Relaxed structures from a DFT study of SiMe3(NHSiMe3) adsorbed on fluorinated bixbyite In2O3(111), with 3.4 bridging F per nm²

They can include metastable forms and reference structures, such as a clean host or a free molecule. Learned potentials proposed many of the starting structures, and made any amorphous part.

A slab (C6F12H19In48NO66Si2), relaxed in r2SCAN+rVV10 with the first 43 atoms held:
154
Lattice="14.3236 0 0 -7.1618 12.4046 0 0 0 33" pbc="T T F"
F 4.151 0.143 5.001
F 12.12 3.526 5
F 5.206 8.733 5
F -0.077 6.39 5.285
F 1.662 9.144 5.285
F -1.592 9.274 5.285
O 3.451 6.006 5.653
O -3.689 6.41 5.653
O 0.231 12.391 5.653
O 8.844 3.03 5.839
O 5.36 3.228 5.839
O 7.274 6.145 5.839
O 10.521 0.148 5.889
O 2.026 3.216 5.889
O 8.93 9.039 5.889
In -1.907 5.341 6.19
In 3.485 8.084 6.189
In -1.586 11.382 6.19
In 3.672 1.929 6.34
In 7.034 1.99 6.258
In 10.812 2.217 6.339
In 9.079 5.097 6.258
In 5.365 5.315 6.258
In 6.994 8.256 6.339
In -0.003 8.269 6.433
In 1.715 5.209 6.535
In -3.512 8.311 6.535
In 1.789 11.287 6.535
In 0.351 2.24 6.654
In -5.401 10.977 6.654
In 5.042 11.591 6.654
O 1.878 0.639 6.799
O 12.827 1.309 6.797
O 6.772 10.455 6.797
O -0.246 4.362 7.107
O 3.502 10.012 7.106
O -3.265 10.432 7.107
O 5.278 0.785 7.202
O 11.001 4.179 7.202
O 5.2 7.438 7.201
O -1.668 7.31 7.318
O 1.661 7.307 7.317
O -0.001 10.191 7.318
O 7.317 2.252 8.326
O 5.458 4.942 8.326
O 8.721 5.216 8.328
O 10.552 1.845 8.531
O 3.478 2.338 8.537
O 7.448 8.213 8.532
O 1.932 4.873 8.704
O -3.909 8.304 8.72
O 1.957 11.641 8.705
O 0.297 2.017 8.838
O -5.55 11.128 8.84
O 5.254 11.651 8.826
In 2.058 0.858 9.147
In 12.537 1.351 9.141
In 6.872 10.181 9.134
In 5.429 1.295 9.2
In 10.498 4.057 9.206
In 5.572 7.061 9.202
In -0.004 4.141 9.305
In 3.56 10.335 9.299
In 7.168 4.137 9.365
In -3.565 10.327 9.359
In 8.761 1.201 9.458
In 3.824 4.217 9.453
In 1.781 6.921 9.467
In 8.903 6.99 9.468
In -2.06 7.429 9.495
In 0.241 10.484 9.487
O -0.314 6.247 9.775
O 1.87 9.032 9.778
O -1.926 3.392 9.921
O 5.163 9.03 9.908
O -1.617 9.545 9.885
O -3.255 12.378 9.912
O 6.889 0.058 10.117
O 10.832 5.943 10.115
O 3.774 6.415 10.108
O 5.604 3.045 10.376
O 8.894 3.33 10.38
O 7.008 6.035 10.38
O 1.673 0.938 11.318
O 12.645 0.958 11.284
O 7.13 10.469 11.254
O 9.131 0.851 11.466
O 0.255 3.931 11.512
O 3.328 4.073 11.454
O 9.035 7.503 11.477
O 3.619 10.657 11.488
O -3.894 10.263 11.62
O 1.51 6.949 11.745
O -1.896 7.614 11.84
O 0.383 10.209 11.881
In -0.361 6.024 11.955
In 2.11 9.084 11.952
In -1.711 3.047 12.087
In 5.345 9.393 12.072
In -3.612 12.393 12.054
In 7.132 12.389 12.147
In -1.737 9.667 12.213
In 7.354 0.026 12.302
In 3.502 6.049 12.293
In 10.638 6.337 12.296
In 10.851 0.176 12.432
In 1.894 2.923 12.434
In 5.248 3.181 12.45
In 8.7 9.316 12.445
In 8.973 2.967 12.459
In 7.274 6.287 12.458
O -2.054 5.027 12.717
O -1.743 11.711 12.705
O 3.777 8.127 12.755
O 7.066 2.14 12.88
O 8.957 5.064 12.883
O 5.458 5.245 12.875
O 3.674 1.865 13.02
O 10.892 2.249 13.014
O 6.892 8.298 12.996
F 0.045 1.892 13.313
F 5.453 11.504 13.313
F -5.881 11.291 13.418
F 2.198 4.741 13.648
F 2.035 11.883 13.643
H 0.441 7.347 13.741
F -4.158 8.154 13.706
H -0.975 6.336 14.3
H -3.992 11.043 14.366
C -0.087 6.908 14.593
H -2.603 8.954 14.742
H 3.628 0.28 14.861
H 6.31 0.624 14.908
N -1.689 9.414 14.852
H 0.33 11.71 14.997
H 0.613 6.222 15.075
C -3.602 11.643 15.187
H 1.445 9.653 15.326
C -0.535 12.158 15.489
Si -0.601 8.3 15.718
Si -1.956 10.974 15.724
H -4.354 11.586 15.976
C 0.955 9.207 16.197
H 6.985 0.12 16.455
H 1.655 8.489 16.634
H -2.431 7.084 16.844
H 0.805 10.006 16.924
C -1.453 7.463 17.154
H -0.857 6.601 17.464
C -2.126 10.696 17.575
H -2.936 10.007 17.821
H -1.601 8.099 18.023
H -2.388 11.67 18.002
H -1.219 10.36 18.078

A slab (C6F12H19In48NO66Si2), relaxed in r2SCAN+rVV10 with the first 43 atoms held:
154
Lattice="14.3236 0 0 -7.1618 12.4046 0 0 0 33" pbc="T T F"
F 4.151 0.143 5.001
F 12.12 3.526 5
F 5.206 8.733 5
F -0.077 6.39 5.285
F 1.662 9.144 5.285
F -1.592 9.274 5.285
O 3.451 6.006 5.653
O -3.689 6.41 5.653
O 0.231 12.391 5.653
O 8.844 3.03 5.839
O 5.36 3.228 5.839
O 7.274 6.145 5.839
O 10.521 0.148 5.889
O 2.026 3.216 5.889
O 8.93 9.039 5.889
In -1.907 5.341 6.19
In 3.485 8.084 6.189
In -1.586 11.382 6.19
In 3.672 1.929 6.34
In 7.034 1.99 6.258
In 10.812 2.217 6.339
In 9.079 5.097 6.258
In 5.365 5.315 6.258
In 6.994 8.256 6.339
In -0.003 8.269 6.433
In 1.715 5.209 6.535
In -3.512 8.311 6.535
In 1.789 11.287 6.535
In 0.351 2.24 6.654
In -5.401 10.977 6.654
In 5.042 11.591 6.654
O 1.878 0.639 6.799
O 12.827 1.309 6.797
O 6.772 10.455 6.797
O -0.246 4.362 7.107
O 3.502 10.012 7.106
O -3.265 10.432 7.107
O 5.278 0.785 7.202
O 11.001 4.179 7.202
O 5.2 7.438 7.201
O -1.668 7.31 7.318
O 1.661 7.307 7.317
O -0.001 10.191 7.318
O 7.314 2.244 8.328
O 5.448 4.941 8.328
O 8.71 5.203 8.326
O 10.548 1.845 8.534
O 3.48 2.342 8.533
O 7.446 8.218 8.534
O 1.937 4.885 8.707
O -3.911 8.291 8.706
O 1.979 11.636 8.717
O 0.296 2.024 8.829
O -5.564 11.136 8.835
O 5.247 11.645 8.839
In 2.06 0.869 9.14
In 12.539 1.357 9.138
In 6.874 10.189 9.139
In 5.421 1.285 9.205
In 10.487 4.044 9.203
In 5.564 7.056 9.201
In 0.006 4.148 9.302
In -3.576 10.334 9.305
In 7.156 4.127 9.366
In 3.557 10.321 9.35
In 8.758 1.197 9.466
In 3.818 4.216 9.462
In 1.793 6.95 9.486
In 8.899 6.98 9.453
In -2.062 7.397 9.469
In 0.297 10.471 9.494
O -0.277 6.262 9.783
O -1.598 9.549 9.777
O -1.926 3.409 9.914
O 1.903 9.026 9.878
O 5.183 9.036 9.91
O -3.265 12.374 9.921
O 6.886 0.051 10.112
O 10.827 5.924 10.109
O 3.763 6.41 10.119
O 5.595 3.036 10.382
O 8.881 3.316 10.381
O 6.993 6.029 10.376
O 1.666 0.974 11.285
O 12.658 0.983 11.266
O 7.152 10.482 11.298
O 9.132 0.83 11.477
O 0.253 3.934 11.496
O 3.329 4.076 11.471
O 9.022 7.48 11.455
O -3.887 10.217 11.513
O 3.647 10.644 11.592
O -1.902 7.617 11.743
O 0.379 10.242 11.838
O 1.485 6.972 11.891
In -0.352 6.031 11.957
In -1.769 9.701 11.956
In 0.002 0.019 12.141
In -1.704 3.072 12.078
In 5.374 9.369 12.053
In -3.67 12.363 12.085
In 2.083 9.081 12.21
In 7.321 0.023 12.291
In 3.508 6.032 12.307
In 10.647 6.342 12.293
In 10.868 0.198 12.436
In 1.887 2.919 12.437
In 7.287 6.275 12.45
In 8.745 9.3 12.431
In 8.965 2.958 12.459
In 5.24 3.153 12.461
O 3.86 8.074 12.704
O -1.787 11.667 12.716
O -2.016 5.064 12.756
O 7.063 2.115 12.884
O 8.97 5.053 12.874
O 5.479 5.219 12.881
O 3.66 1.846 13.015
O 10.899 2.271 13
O 6.933 8.3 13.013
F 0.062 1.904 13.317
F -5.554 11.417 13.313
F 5.54 11.698 13.353
F -4.149 8.13 13.645
F 2.114 4.702 13.651
H -0.886 8.372 13.692
F 1.992 11.926 13.708
H -1.133 10.086 14.274
C -1.063 9.028 14.55
H 5.5 9.244 14.676
H 1.962 10.203 14.756
H 4.583 6.668 14.904
N 1.9 9.183 14.873
H 2.857 6.282 15.035
H -2.01 8.723 14.999
H 4.54 10.693 15.068
H 0.507 6.355 15.322
C 4.823 9.696 15.405
C 3.686 6.807 15.513
Si 0.376 8.8 15.712
Si 3.356 8.622 15.786
C 0.366 7 16.195
H 5.409 9.832 16.318
H 3.858 6.299 16.466
H -0.613 6.762 16.621
H 0.196 11.008 16.797
H 1.122 6.717 16.926
C 0.027 9.977 17.12
H -1.028 9.895 17.395
C 3.104 8.868 17.636
H 2.957 9.919 17.894
H 0.622 9.805 18.015
H 2.299 8.288 18.087
H 4.036 8.546 18.111

A slab (C6F12H19In48NO66Si2), relaxed in r2SCAN+rVV10 with the first 43 atoms held:
154
Lattice="14.3236 0 0 -7.1618 12.4046 0 0 0 33" pbc="T T F"
F 4.151 0.143 5.001
F 12.12 3.526 5
F 5.206 8.733 5
F -0.077 6.39 5.285
F 1.662 9.144 5.285
F -1.592 9.274 5.285
O 3.451 6.006 5.653
O -3.689 6.41 5.653
O 0.231 12.391 5.653
O 8.844 3.03 5.839
O 5.36 3.228 5.839
O 7.274 6.145 5.839
O 10.521 0.148 5.889
O 2.026 3.216 5.889
O 8.93 9.039 5.889
In -1.907 5.341 6.19
In 3.485 8.084 6.189
In -1.586 11.382 6.19
In 3.672 1.929 6.34
In 7.034 1.99 6.258
In 10.812 2.217 6.339
In 9.079 5.097 6.258
In 5.365 5.315 6.258
In 6.994 8.256 6.339
In -0.003 8.269 6.433
In 1.715 5.209 6.535
In -3.512 8.311 6.535
In 1.789 11.287 6.535
In 0.351 2.24 6.654
In -5.401 10.977 6.654
In 5.042 11.591 6.654
O 1.878 0.639 6.799
O 12.827 1.309 6.797
O 6.772 10.455 6.797
O -0.246 4.362 7.107
O 3.502 10.012 7.106
O -3.265 10.432 7.107
O 5.278 0.785 7.202
O 11.001 4.179 7.202
O 5.2 7.438 7.201
O -1.668 7.31 7.318
O 1.661 7.307 7.317
O -0.001 10.191 7.318
O 7.314 2.244 8.328
O 5.448 4.941 8.328
O 8.71 5.202 8.326
O 10.548 1.844 8.534
O 3.481 2.342 8.533
O 7.446 8.217 8.533
O 1.937 4.885 8.707
O -3.911 8.291 8.706
O 1.979 11.636 8.717
O 0.296 2.024 8.829
O -5.563 11.136 8.834
O 5.247 11.646 8.839
In 2.061 0.868 9.141
In 12.539 1.356 9.139
In 6.875 10.188 9.139
In 5.421 1.284 9.205
In 10.487 4.043 9.203
In 5.564 7.056 9.201
In 0.005 4.147 9.302
In -3.576 10.334 9.305
In 3.558 10.321 9.349
In 7.156 4.127 9.366
In 8.758 1.197 9.467
In 3.818 4.216 9.461
In 1.793 6.949 9.486
In 8.899 6.98 9.453
In -2.062 7.397 9.469
In 0.297 10.471 9.494
O -0.277 6.261 9.783
O -1.598 9.549 9.777
O -1.926 3.409 9.915
O 1.903 9.025 9.876
O 5.184 9.036 9.909
O -3.264 12.374 9.922
O 6.887 0.051 10.113
O 10.827 5.924 10.108
O 3.763 6.41 10.119
O 5.595 3.036 10.382
O 8.881 3.315 10.382
O 6.994 6.029 10.376
O 1.667 0.974 11.285
O 12.658 0.982 11.267
O 7.154 10.482 11.297
O 9.132 0.831 11.478
O 0.253 3.933 11.497
O 3.329 4.076 11.471
O 9.021 7.48 11.456
O -3.887 10.217 11.513
O 3.647 10.645 11.588
O -1.903 7.616 11.741
O 0.38 10.241 11.836
O 1.486 6.971 11.89
In -0.352 6.031 11.957
In -1.769 9.7 11.958
In 0.002 0.018 12.141
In -1.704 3.071 12.079
In 5.376 9.371 12.053
In -3.669 12.362 12.086
In 2.085 9.082 12.204
In 7.322 0.022 12.292
In 3.509 6.033 12.306
In 10.647 6.342 12.293
In 10.867 0.196 12.437
In 1.888 2.919 12.437
In 7.288 6.276 12.449
In 8.745 9.299 12.432
In 8.965 2.957 12.46
In 5.241 3.153 12.46
O 3.86 8.077 12.701
O -1.786 11.665 12.718
O -2.016 5.064 12.756
O 7.063 2.114 12.884
O 8.97 5.052 12.874
O 5.48 5.219 12.878
O 3.661 1.846 13.014
O 10.899 2.269 13.002
O 6.933 8.301 13.015
F 0.062 1.903 13.317
F -5.554 11.417 13.314
F 5.539 11.687 13.35
F -4.148 8.13 13.645
F 2.117 4.702 13.652
H -0.86 8.375 13.671
F 1.993 11.919 13.706
H -1.106 10.076 14.285
C -1.047 9.012 14.541
H 5.495 9.287 14.689
H 1.956 10.184 14.777
H 4.623 6.691 14.875
N 1.904 9.163 14.889
H 2.907 6.266 15.031
H -2.002 8.703 14.971
H 4.513 10.712 15.103
H 0.563 6.318 15.237
C 4.813 9.716 15.426
C 3.733 6.806 15.498
Si 0.38 8.746 15.708
Si 3.366 8.611 15.795
C 0.384 6.93 16.127
H 5.401 9.849 16.339
H 3.931 6.295 16.445
H -0.6 6.66 16.518
H 1.127 6.636 16.868
H 0.141 10.91 16.867
C 0.007 9.864 17.157
H -1.043 9.74 17.434
C 3.108 8.814 17.648
H 2.933 9.854 17.931
H 0.611 9.683 18.043
H 2.317 8.202 18.082
H 4.046 8.504 18.119

A slab (C6F12H19In48NO66Si2), relaxed in r2SCAN+rVV10 with the first 43 atoms held:
154
Lattice="14.3236 0 0 -7.1618 12.4046 0 0 0 33" pbc="T T F"
F 4.151 0.143 5.001
F 12.12 3.526 5
F 5.206 8.733 5
F -0.077 6.39 5.285
F 1.662 9.144 5.285
F -1.592 9.274 5.285
O 3.451 6.006 5.653
O -3.689 6.41 5.653
O 0.231 12.391 5.653
O 8.844 3.03 5.839
O 5.36 3.228 5.839
O 7.274 6.145 5.839
O 10.521 0.148 5.889
O 2.026 3.216 5.889
O 8.93 9.039 5.889
In -1.907 5.341 6.19
In 3.485 8.084 6.189
In -1.586 11.382 6.19
In 3.672 1.929 6.34
In 7.034 1.99 6.258
In 10.812 2.217 6.339
In 9.079 5.097 6.258
In 5.365 5.315 6.258
In 6.994 8.256 6.339
In -0.003 8.269 6.433
In 1.715 5.209 6.535
In -3.512 8.311 6.535
In 1.789 11.287 6.535
In 0.351 2.24 6.654
In -5.401 10.977 6.654
In 5.042 11.591 6.654
O 1.878 0.639 6.799
O 12.827 1.309 6.797
O 6.772 10.455 6.797
O -0.246 4.362 7.107
O 3.502 10.012 7.106
O -3.265 10.432 7.107
O 5.278 0.785 7.202
O 11.001 4.179 7.202
O 5.2 7.438 7.201
O -1.668 7.31 7.318
O 1.661 7.307 7.317
O -0.001 10.191 7.318
O 7.306 2.255 8.323
O 5.466 4.964 8.336
O 8.733 5.243 8.343
O 10.548 1.842 8.526
O 3.486 2.355 8.53
O 7.462 8.212 8.571
O 1.945 4.882 8.703
O -3.919 8.275 8.728
O 1.962 11.642 8.704
O 0.294 2.02 8.821
O -5.563 11.138 8.829
O 5.255 11.649 8.826
In 2.065 0.873 9.139
In 12.536 1.354 9.127
In 6.877 10.187 9.143
In 5.419 1.298 9.206
In 10.491 4.055 9.206
In 5.585 7.073 9.211
In 0.008 4.137 9.293
In -3.58 10.332 9.315
In 3.563 10.337 9.3
In 7.176 4.149 9.362
In 8.75 1.201 9.451
In 3.835 4.228 9.461
In 1.786 6.924 9.466
In -2.088 7.378 9.495
In 0.258 10.485 9.469
In 8.917 6.989 9.574
O -0.303 6.248 9.774
O 1.883 9.025 9.786
O -1.607 9.515 9.798
O -1.923 3.398 9.91
O 5.168 9.048 9.914
O -3.263 12.384 9.917
O 6.872 0.046 10.113
O 3.773 6.435 10.127
O 10.823 5.904 10.19
O 5.61 3.058 10.377
O 8.883 3.305 10.359
O 7.031 6.056 10.404
O 1.657 1.002 11.267
O 12.643 0.951 11.26
O 7.142 10.509 11.286
O 9.106 0.833 11.46
O 0.281 3.925 11.468
O 3.343 4.092 11.463
O -3.902 10.228 11.489
O 3.603 10.661 11.505
O 9.112 7.477 11.641
O 1.478 6.965 11.809
O -1.924 7.584 11.828
O 0.356 10.206 11.824
In -0.347 6.011 11.943
In 2.081 9.083 11.97
In -1.786 9.677 11.984
In -0.009 0.032 12.134
In -1.676 3.024 12.057
In 5.314 9.406 12.072
In -3.677 12.355 12.087
In 7.308 0.001 12.311
In 3.501 6.056 12.319
In 10.832 0.176 12.431
In 1.905 2.929 12.417
In 8.94 2.91 12.431
In 10.665 6.242 12.441
In 8.669 9.379 12.436
In 5.235 3.165 12.454
In 7.272 6.286 12.491
O -1.793 11.637 12.728
O -1.943 4.981 12.793
O 8.919 4.987 12.847
O 3.749 8.134 12.763
O 7.033 2.096 12.882
O 5.454 5.233 12.899
O 6.844 8.307 12.931
O 3.659 1.849 13.003
O 10.902 2.248 12.966
F 0.022 1.918 13.303
F -5.573 11.549 13.294
F 5.48 11.543 13.313
F 2.148 4.758 13.63
F 1.95 11.919 13.643
H -0.923 8.16 14.036
F -4.522 8.85 14.033
H -2.381 9.255 14.193
C -1.603 8.682 14.712
H 10.208 3.255 14.827
H -2.733 5.489 14.762
N -3.429 6.219 14.946
H 8.137 7.265 14.869
H 8.443 3.369 15.044
H 7.191 5.748 15.07
H -1.022 9.38 15.32
C 9.414 3.616 15.486
C 7.955 6.398 15.511
Si 9.532 5.449 15.849
Si -2.572 7.525 15.831
H -0.617 6.065 16.307
H 9.49 3.044 16.414
H 7.516 6.793 16.431
H -3.611 9.643 16.488
H -4.78 8.362 16.663
C -3.731 8.609 16.817
C -1.286 6.691 16.905
H -0.667 7.443 17.401
C 9.838 5.481 17.703
H -1.726 6.062 17.679
H -3.513 8.561 17.885
H 10.686 4.851 17.98
H 8.95 5.032 18.161
H 9.973 6.463 18.152
